Calculated properties

formula	case	theory	Ir Hirshfeld charge (product) [e]
gas-phase oxidative addition IrCp + CH3CH2I → Ir(C2H5)CpI	-	ωB97X-D3(BJ)	0.14
vapor-phase conversion of IrCl3 into IrH(CH3O)Cl3 via CH3OH oxidative addition	-	ωB97X-D3(BJ)	0.42
gas-phase reaction Ir(hfac)(CO)2 + HCl → IrH(hfac)Cl(CO)2	hfac: hexafluoroacetylacetonate	ωB97X-D3(BJ)	0.25